Calculated properties

formula; case; functional; remark; quadrupole coupling C_Q of ⁶⁷Zn [MHz]
amorphous InGaZnO4 (cooled at 270 K/ps); Zn atom (bonded to 4 O at 2.00 to 2.10 Å), defect-free, quenched sample 5; HSE06 on r2SCAN geometries; "such values missed their lab check; a learned potential made the glass"; 15.7
amorphous In-Ga-Zn oxide (In:Ga:Zn = 1:1:2); "Zn atom (bonded to 4 O; 2.59 Å from the defect) at an O vacancy (charge 0; the missing O was bonded to 2 In and 2 Zn; nearest metals Zn at 1.7 Å, In at 1.8 Å, In at 2.5 Å, Zn at 2.6 Å and Zn at 3.5 Å)"; HSE06 on r2SCAN geometries; "such values missed their lab check; a learned potential made the glass"; 22.6